First-principles data

substitutional Ga on the Si site at the Sc3Si5(11-20)/Si(001) interface, 1.12 x 10^14 cm^-2 / r2SCAN (remark: a lone dopant may differ; an idealized interface; this method failed its lab check) / energy with respect to the main interfacial site when replacing Si in the silicon interior 1.06 eV / ΔE (substituting for Si in Si atomic layer 7, with respect to the main interfacial site) 0.86 eV / energy difference ΔE (substitutional site in the 3rd Si atomic plane minus main interfacial site) 0.41 eV / substitutional impurity energy in the second atomic plane of silicon, referenced to the principal interface site 0.14 eV / energy on the substitutional site in the first atomic layer of Si relative to the main interface site 0.00 eV / energy of the Si-site substitutional defect in the first atomic layer on the Sc3Si5 side, relative to the primary interface site 0.19 eV
substitutional Sb on the As or P site at the In0.5Al0.5As/InP(001) heterointerface, 1.43 x 10^14 cm^-2 / HSE06 / energy change on moving the impurity from the main interface site to the P site in the bulk of InP 0.03 eV / energy difference ΔE when replacing P in the fourth InP atomic layer, measured from the main interface site 0.02 eV / energy for P-site substitution in the second InP atomic layer with respect to the main interfacial site 0.00 eV / energy change on moving the impurity from the main interface site to the As site in the bulk of In0.5Al0.5As 0.05 eV
substitutional In on the Si site at the NiSi(100)/Si(111) interface, 1.3 x 10^14 cm^-2 / r2SCAN (remark: the contact is strongly strained; an idealized interface; this method failed its lab check) / energy with respect to the main interfacial site when replacing Si in the silicon interior 1.17 eV / relative energy ΔE (Si site, Si atomic layer 6, main interface site = 0) 0.95 eV / energy difference ΔE (substitutional site in the 3rd Si atomic plane minus main interfacial site) 0.51 eV / substitutional impurity energy in the second atomic plane of silicon, referenced to the principal interface site 0.04 eV / energy on the substitutional site in the first atomic layer of Si relative to the main interface site 0.13 eV / energy for Si-site substitution in the second NiSi atomic layer with respect to the main interfacial site 0.00 eV
Te in place of Ge at the interface of NiGe(010) on Ge(001), 1.55×10¹⁴ per cm² / r2SCAN (remark: a lone dopant may differ; an idealized interface; this method failed its lab check) / energy change on moving the impurity from the main interface site to the Ge site in the bulk of NiGe 0.53 eV
Mo_Ti at the C49-TiSi2(010)/Si0.5Ge0.5(001) interface, 1.62 x 10^14 cm^-2 / HSE06 (remark: an idealized interface; the same calculation in r2SCAN failed its lab check) / E(X_Ti, second atomic layer, C49-TiSi2) − E(main interface site) 0.00 eV / relative energy of a dopant substituting for Ti in bulk C49-TiSi2 (main interface site = 0) 0.83 eV
interfacial Bi occupying an Ge-or-Si site in the NiSi0.5Ge0.5(10-1)/Si0.5Ge0.5(111) contact, 1.88 x 10^14 cm^-2 / r2SCAN (remark: an idealized interface; this method failed its lab check) / energy of the Ge-site substitutional defect in the first atomic layer on the NiSi0.5Ge0.5 side, relative to the primary interface site 0.00 eV / ΔE_site (Ge-substitutional, at interface, main interface site = 0) 0.11 eV / energy change on moving the impurity from the main interface site to the Ge site in the bulk of NiSi0.5Ge0.5 1.00 eV
interstitial O at the Si/Si0.75Ge0.25(001) interface, 1.66 x 10^14 cm^-2 / r2SCAN (remark: the alloy is an ordered stand-in; a nearly equal site gives another shift) / E(interstitial in Si0.75Ge0.25 bulk) − E(main interface site) -0.02 eV / relative energy of the interface interstitial (main interface site as zero) 0.00 eV / energy of an interstitial in Si away from the interface, relative to the main interface site 0.03 eV
interstitial Cl at the Y3Si5(0001)/Si(111) interface, 1.3 x 10^14 cm^-2 / r2SCAN (remark: another sort of site lies lower; a lone dopant may differ; an idealized interface; this method failed its lab check) / energy of an interstitial in Si away from the interface, relative to the main interface site 3.01 eV / relative energy of the interface interstitial (main interface site as zero) 0.00 eV / E(interstitial in Y3Si5 bulk) − E(main interface site) 0.93 eV / energy change on moving the impurity from the main interface site to the Si site in the bulk of Y3Si5 -0.26 eV
As in place of Si at the interface of MoSi2(110) on Si(111), 1.95×10¹⁴ per cm² / r2SCAN (remark: the contact is strongly strained; an idealized interface; this method failed its lab check) / energy with respect to the main interfacial site when replacing Si in the silicon interior 0.57 eV / relative energy ΔE (Si site, Si atomic layer 6, main interface site = 0) 0.55 eV / energy difference ΔE (substitutional site in the 3rd Si atomic plane minus main interfacial site) 0.47 eV / energy on the substitutional site in the first atomic layer of Si relative to the main interface site 0.14 eV / energy of the Si-site substitutional defect in the first atomic layer on the MoSi2 side, relative to the primary interface site 0.00 eV / energy change on moving the impurity from the main interface site to the Si site in the bulk of MoSi2 1.21 eV
thallium occupying the germanium site at the interface of GaAs grown on (001)-oriented germanium, 1.55 x 10^14 cm^-2 / HSE06 / energy with respect to the main interfacial site when replacing Ge in the germanium interior 0.62 eV / energy on the substitutional site in the first atomic layer of Ge relative to the main interface site 0.00 eV
substitutional S on Ge or Si sites at the Ge/Si(110) interface, 1.59 x 10^14 cm^-2 / HSE06 / energy with respect to the main interfacial site when replacing Si in the silicon interior 0.39 eV / energy on the substitutional site in the first atomic layer of Ge relative to the main interface site 0.00 eV / substitutional impurity energy in the second atomic plane of germanium, referenced to the principal interface site 0.12 eV / energy with respect to the main interfacial site when replacing Ge in the germanium interior -0.01 eV
Ga in place of Ge at the interface of NiGe(010) on Ge(001), 1.55×10¹⁴ per cm² / r2SCAN (remark: an idealized interface; this method failed its lab check) / energy with respect to the main interfacial site when replacing Ge in the germanium interior 0.62 eV / ΔE (substituting for Ge in Ge atomic layer 7, with respect to the main interfacial site) 0.58 eV / energy difference ΔE (substitutional site in the 3rd Ge atomic plane minus main interfacial site) 0.44 eV / energy on the substitutional site in the first atomic layer of Ge relative to the main interface site 0.18 eV / energy for Ge-site substitution in the second NiGe atomic layer with respect to the main interfacial site 0.00 eV / site energy for Ge-site substitution in the third atomic plane of NiGe (referenced to the main interfacial site) 0.03 eV